[r2SCAN+U shifted to the HSE06 gap] hexagonal barium cobaltate: calculated absorption edge offset above E_g = 0.32 eV, photon energy at which the direct absorption coefficient reaches 10 μm⁻¹ = 3.14 eV, α_dir(589 nm) = 0.00 per μm, maximum theoretical PV efficiency for a 0.5-micrometer-thick absorber (direct absorption only) = 5.0 %
[r2SCAN+U+rVV10 shifted to the HSE06 gap] Br₈Co₂KPd in P1̄: calculated absorption edge offset above E_g = 0.15 eV, photon energy at which the direct absorption coefficient reaches 10 μm⁻¹ = 1.71 eV, α_dir(589 nm) = 17 per μm, maximum theoretical PV efficiency for a 0.5-micrometer-thick absorber (direct absorption only) = 27.3 %
[r2SCAN+U shifted to the HSE06 gap] Li₄NiO₆Ru in C2: calculated absorption edge offset above E_g = 0.13 eV, photon energy at which the direct absorption coefficient reaches 10 μm⁻¹ = 2.59 eV, α_dir(589 nm) = 0.00 per μm, maximum theoretical PV efficiency for a 0.5-micrometer-thick absorber (direct absorption only) = 10.8 %
[r2SCAN+rVV10 shifted to the HSE06 gap] As₂NaRb₅ in P6₃/mmc: calculated absorption edge offset above E_g = 0.29 eV, photon energy at which the direct absorption coefficient reaches 10 μm⁻¹ = 1.59 eV, α_dir(589 nm) = 17 per μm, maximum theoretical PV efficiency for a 0.5-micrometer-thick absorber (direct absorption only) = 8.8 %
[r2SCAN shifted to the HSE06 gap] LiNa₃Se₆Ti₂ in C2/m: calculated absorption edge offset above E_g = 0.32 eV, photon energy at which the direct absorption coefficient reaches 10 μm⁻¹ = 1.79 eV, α_dir(589 nm) = 39 per μm, maximum theoretical PV efficiency for a 0.5-micrometer-thick absorber (direct absorption only) = 22.7 %
[r2SCAN shifted to the HSE06 gap] orthorhombic perovskite strontium metaplumbate: calculated absorption edge offset above E_g = 0.47 eV, photon energy at which the direct absorption coefficient reaches 10 μm⁻¹ = 2.21 eV, α_dir(589 nm) = 8.5 per μm, maximum theoretical PV efficiency for a 0.5-micrometer-thick absorber (direct absorption only) = 18.4 %
[r2SCAN+rVV10 shifted to the HSE06 gap] SrTe3S6 in Cmc21: calculated absorption edge offset above E_g = 0.36 eV, photon energy at which the direct absorption coefficient reaches 10 μm⁻¹ = 2.02 eV, α_dir(589 nm) = 14 per μm, maximum theoretical PV efficiency for a 0.5-micrometer-thick absorber (direct absorption only) = 24.0 %
[r2SCAN+rVV10 shifted to the HSE06 gap] K2BaGeSe4 in I-42m: calculated absorption edge offset above E_g = 0.47 eV, photon energy at which the direct absorption coefficient reaches 10 μm⁻¹ = 3.50 eV, α_dir(589 nm) = 0.00 per μm, maximum theoretical PV efficiency for a 0.5-micrometer-thick absorber (direct absorption only) = 2.8 %
[r2SCAN+rVV10 shifted to the HSE06 gap] hexagonal GST-124: calculated absorption edge offset above E_g = 0.13 eV, photon energy at which the direct absorption coefficient reaches 10 μm⁻¹ = 1.08 eV, α_dir(589 nm) = 130 per μm, maximum theoretical PV efficiency for a 0.5-micrometer-thick absorber (direct absorption only) = 14.6 %
[r2SCAN shifted to the HSE06 gap] As₂Ga₅PS₃ in Pmm2: calculated absorption edge offset above E_g = 0.29 eV, photon energy at which the direct absorption coefficient reaches 10 μm⁻¹ = 3.21 eV, α_dir(589 nm) = 0.32 per μm, maximum theoretical PV efficiency for a 0.5-micrometer-thick absorber (direct absorption only) = 15.5 %
[r2SCAN shifted to the HSE06 gap + spin-orbit coupling] Cs₂Pb₂Te₆U in C2/m: calculated absorption edge offset above E_g = 0.10 eV, photon energy at which the direct absorption coefficient reaches 10 μm⁻¹ = 1.81 eV, α_dir(589 nm) = 14 per μm, maximum theoretical PV efficiency for a 0.5-micrometer-thick absorber (direct absorption only) = 30.0 %
[r2SCAN+rVV10 shifted to the HSE06 gap] La₄N₂Se₃ in Pnma: calculated absorption edge offset above E_g = 0.42 eV, photon energy at which the direct absorption coefficient reaches 10 μm⁻¹ = 3.17 eV, α_dir(589 nm) = 0.00 per μm, maximum theoretical PV efficiency for a 0.5-micrometer-thick absorber (direct absorption only) = 7.1 %
[r2SCAN shifted to the HSE06 gap] Li₇Nb₈O₂₄ in P1: calculated absorption edge offset above E_g = 0.09 eV, photon energy at which the direct absorption coefficient reaches 10 μm⁻¹ = 5.31 eV, α_dir(589 nm) = 0.00 per μm, maximum theoretical PV efficiency for a 0.5-micrometer-thick absorber (direct absorption only) = 16.8 %
[r2SCAN shifted to the HSE06 gap] CdO₂Zn in Pna2₁: calculated absorption edge offset above E_g = 0.01 eV, photon energy at which the direct absorption coefficient reaches 10 μm⁻¹ = 2.14 eV, α_dir(589 nm) = 9.8 per μm, maximum theoretical PV efficiency for a 0.5-micrometer-thick absorber (direct absorption only) = 30.0 %
[r2SCAN shifted to the HSE06 gap] IrK₃LiO₄ in C2/c: calculated absorption edge offset above E_g = 0.07 eV, photon energy at which the direct absorption coefficient reaches 10 μm⁻¹ = 3.03 eV, α_dir(589 nm) = 0.00 per μm, maximum theoretical PV efficiency for a 0.5-micrometer-thick absorber (direct absorption only) = 4.3 %
[r2SCAN shifted to the HSE06 gap] BaO₆RhTe in P312: calculated absorption edge offset above E_g = 0.00 eV, photon energy at which the direct absorption coefficient reaches 10 μm⁻¹ = 2.37 eV, α_dir(589 nm) = 1.6 per μm, maximum theoretical PV efficiency for a 0.5-micrometer-thick absorber (direct absorption only) = 18.2 %